Calculated properties

r2SCAN+rVV10 gives a random alloy of ZnIn2SeTe3 [I-4] a heat of mixing of 10.2 meV per atom, a regular-solution coefficient of the mixing energy of 0.096 eV per shared site, a volumetric mass density of 5.65 g/cc and a relative volume deviation from Vegard's law of 0.3 %.